DFT results

When the reaction AlH3(N(CH3)3)* → AlH3* + N(CH3)3* on Al-terminated θ-CuAl2(001) precovered with 1.1 iPr-amd per nm² (1.83 nm² cell, iPr-amd: N,N'-diisopropylacetamidinate) is calculated with harmonic transition-state theory on rev-vdW-DF2 (remark: this method missed its lab check on clean surfaces' barriers; may be too fast, as any rise to the separated fragments isn't counted), the log10 of the forward rate constant in s⁻¹ (200 °C) is 6.3, the log10 of the forward rate constant in s⁻¹ (300 °C) is 7.6, the log10 of the forward rate constant in s⁻¹ (400 °C) is 8.5 and the log10 of the reaction probability per collision from the gas (300 °C, if the layer doesn't block it) is 0.0.

When the reaction Ru(CH2CHCHCH2)(PhEt)* → Ru(CH2CHCHCH2)* + PhEt* on Ru(0001) (PhEt: ethylbenzene) is calculated with harmonic transition-state theory on optB88-vdW//rev-vdW-DF2 (remark: the same calculation in rev-vdW-DF2 missed its lab check on barriers; a bond is so stretched that an adsorbate may be little more than its pieces), the log10 of the forward rate constant in s⁻¹ (200 °C) is 9.6, the log10 of the forward rate constant in s⁻¹ (300 °C) is 10.1 and the log10 of the forward rate constant in s⁻¹ (400 °C) is 10.4.

We ran harmonic transition-state theory on optB88-vdW//rev-vdW-DF2 on Al(N(CH3)2)F2* -> AlF2* + N(CH3)2* on D023-ZrAl3(110), Al terminated (remark: the same calculation in rev-vdW-DF2 missed its lab check on barriers) and found that its log10 of the forward rate constant in s⁻¹ (200 °C) is 4.5, its log10 of the forward rate constant in s⁻¹ (300 °C) is 6.0, its log10 of the forward rate constant in s⁻¹ (400 °C) is 7.2, its log10 of the backward rate constant in s⁻¹ (300 °C, per site at unit coverages) is 6.7 and its log10 of the reaction probability per collision from the gas (300 °C) is 0.0.

We ran harmonic transition-state theory on RPBE//rev-vdW-DF2 on Cl loss from SiCl4* to give SiCl3* and Cl* on the Si-terminated (110) facet of Mo3Si already carrying 8.9 Si adatoms per nm² (A = 1.35 nm²) (remark: may be too fast, as any rise to the separated fragments isn't counted; the reactant is unbound in this method, so this means little) and found that its log10 of the forward rate constant in s⁻¹ (200 °C) is -2.9, its log10 of the forward rate constant in s⁻¹ (300 °C) is -0.2 and its log10 of the forward rate constant in s⁻¹ (400 °C) is 1.6.

We ran harmonic transition-state theory on optB88-vdW//rev-vdW-DF2 on the SiI3OCH3* → SiI2OCH3* + I* step on ZrSi2(021) with Si termination and axes c < a < b (remark: the same calculation in rev-vdW-DF2 missed its lab check on barriers) and found that its log10 of the forward rate constant in s⁻¹ (200 °C) is 12.5, its log10 of the forward rate constant in s⁻¹ (300 °C) is 12.5, its log10 of the forward rate constant in s⁻¹ (400 °C) is 12.6, its log10 of the backward rate constant in s⁻¹ (300 °C, per site at unit coverages) is -4.1 and its log10 of the reaction probability per collision from the gas (300 °C) is 0.0.

When the reaction Si3H8* → SiH3SiH2SiH2* + H* on Si-terminated CoSi2(111) precovered with 2.7 Me-amd per nm² (1.49 nm² cell, Me-amd: N,N'-dimethylacetamidinate) is calculated with harmonic transition-state theory on rev-vdW-DF2 (remark: this method missed its lab check on clean surfaces' barriers; the layer has a lower arrangement that the search missed), the log10 of the forward rate constant in s⁻¹ (200 °C) is 4.4, the log10 of the forward rate constant in s⁻¹ (300 °C) is 5.6, the log10 of the forward rate constant in s⁻¹ (400 °C) is 6.5 and the log10 of the reaction probability per collision from the gas (300 °C, if the layer doesn't block it) is -7.1.

When the loss of one H atom from adsorbed Ir(CH2CHCH2)(CO)3 to the Ir(111) surface, leaving Ir(CH2CHCH)(CO)3* and H*, at a CO precoverage of 5.6 per nm² (A = 1.61 nm²) is calculated with harmonic transition-state theory on rev-vdW-DF2 (remark: this method missed its lab check on clean surfaces' barriers; a bond is so stretched that an adsorbate may be little more than its pieces; a ligand is bound by another atom than usual; an adsorbed state may be short-lived; the barrier may be far too high, as the path may not begin at the reactant's lowest pose; may be too fast, as any rise to the separated fragments isn't counted), the log10 of the forward rate constant in s⁻¹ (200 °C) is 4.9, the log10 of the forward rate constant in s⁻¹ (300 °C) is 6.3 and the log10 of the forward rate constant in s⁻¹ (400 °C) is 7.2.

We ran harmonic transition-state theory on optB88-vdW//rev-vdW-DF2 on the elementary step BH2OC(CH3)(CHC(CH3)(O))(ads) → acac(ads) + BH2(ads) on the Ni(111) surface (acac: acetylacetonate) (remark: the same calculation in rev-vdW-DF2 missed its lab check on barriers; a lower, chelated state may have been missed) and found that its log10 of the forward rate constant in s⁻¹ (200 °C) is 5.2, its log10 of the forward rate constant in s⁻¹ (300 °C) is 6.6 and its log10 of the forward rate constant in s⁻¹ (400 °C) is 7.7.

We ran harmonic transition-state theory on rev-vdW-DF2 on MoOI* → MoO* + I* on the Si-terminated Mo5Si3(110) surface (remark: this method missed its lab check on barriers) and found that its log10 of the forward rate constant in s⁻¹ (200 °C) is -3.7, its log10 of the forward rate constant in s⁻¹ (300 °C) is -0.7, its log10 of the forward rate constant in s⁻¹ (400 °C) is 1.4 and its log10 of the backward rate constant in s⁻¹ (300 °C, per site at unit coverages) is 1.5.

We ran harmonic transition-state theory on r2SCAN+rVV10//rev-vdW-DF2 on the reaction Al(CH3)3* → Al(CH3)2* + CH3* on Al/Ni-terminated NiAl(110) precovered with 3.0 (EtCp) per nm² (A = 1.64 nm²) (remark: the same calculation in rev-vdW-DF2 missed its lab check on clean surfaces' barriers; it may split as it lands; the saddle has no imaginary mode on a rigid slab; the layer rearranges into a higher form than its reference, and a lower one may exist) and found that its log10 of the forward rate constant in s⁻¹ (200 °C) is -1.1, its log10 of the forward rate constant in s⁻¹ (300 °C) is 1.1 and its log10 of the forward rate constant in s⁻¹ (400 °C) is 2.7.

We ran harmonic transition-state theory on rev-vdW-DF2 on the O-assisted conversion of cod* into cyclo[CH2CH2CHCHCH2CHCHCH]* + OH* on Rh(100) (cod: 1,5-cyclooctadiene) (remark: this method missed its lab check on barriers; a lower path, on which other bonds change too, may exist) and found that its log10 of the forward rate constant in s⁻¹ (200 °C, per site at unit coverages) is 1.5, its log10 of the forward rate constant in s⁻¹ (300 °C, per site at unit coverages) is 3.6, its log10 of the forward rate constant in s⁻¹ (400 °C, per site at unit coverages) is 5.0 and its log10 of the backward rate constant in s⁻¹ (300 °C, per site at unit coverages) is -0.9.

When the splitting of surface-bound N2H4 into 2 surface-bound NH2 fragments on the (110) face of molybdenum already carrying 1.8 CH2CHCHCH2 per square nanometer (A = 1.12 nm²) is calculated with harmonic transition-state theory on r2SCAN+rVV10//rev-vdW-DF2 (remark: the same calculation in rev-vdW-DF2 missed its lab check on clean surfaces' barriers; the layer has a lower arrangement that the search missed), the log10 of the forward rate constant in s⁻¹ (200 °C) is 10.0, the log10 of the forward rate constant in s⁻¹ (300 °C) is 10.5, the log10 of the forward rate constant in s⁻¹ (400 °C) is 10.9 and the log10 of the backward rate constant in s⁻¹ (300 °C, per site at unit coverages) is -19.1.

We ran harmonic transition-state theory on RPBE//rev-vdW-DF2 on CH3CH(CH3)NH* → CH3CH(CH3)N* + H* on the Al-terminated Ni2Al3(10-11) surface and found that its log10 of the forward rate constant in s⁻¹ (200 °C) is -3.3, its log10 of the forward rate constant in s⁻¹ (300 °C) is -0.4, its log10 of the forward rate constant in s⁻¹ (400 °C) is 1.6 and its log10 of the backward rate constant in s⁻¹ (300 °C, per site at unit coverages) is 0.0.

When the surface step ScBr3* + H* → ScBr2* + HBr* on the Sc/Si-terminated (010) surface of ScSi, indexed with axes c < a < b is calculated with harmonic transition-state theory on rev-vdW-DF2 (remark: this method missed its lab check on barriers; the path's real top is probably higher; probably too high; only an estimate, as no saddle converged), the log10 of the forward rate constant in s⁻¹ (200 °C, per site at unit coverages) is -19.4, the log10 of the forward rate constant in s⁻¹ (300 °C, per site at unit coverages) is -13.4 and the log10 of the forward rate constant in s⁻¹ (400 °C, per site at unit coverages) is -9.2.

When the reaction Mo(N(CH3)2)2* → Mo(CH3NCH2)(N(CH3)2)* + H* on Mo/Si-terminated tetragonal MoSi2(110) is calculated with harmonic transition-state theory on rev-vdW-DF2 (remark: this method missed its lab check on barriers; the barrier may be too low, as DFT didn't follow the whole path), the log10 of the forward rate constant in s⁻¹ (200 °C) is 6.9, the log10 of the forward rate constant in s⁻¹ (300 °C) is 7.9, the log10 of the forward rate constant in s⁻¹ (400 °C) is 8.6 and the log10 of the backward rate constant in s⁻¹ (300 °C, per site at unit coverages) is 6.8.

When the reaction Al(CH3)2(Cp)* → Al(CH3)2* + (Cp)* on Al-terminated RuAl(100) is calculated with harmonic transition-state theory on rev-vdW-DF2 (remark: this method missed its lab check on barriers; an adsorbate's ring lies on the surface, and has nearly left its metal), the log10 of the forward rate constant in s⁻¹ (200 °C) is 11.6, the log10 of the forward rate constant in s⁻¹ (300 °C) is 11.9 and the log10 of the forward rate constant in s⁻¹ (400 °C) is 12.2.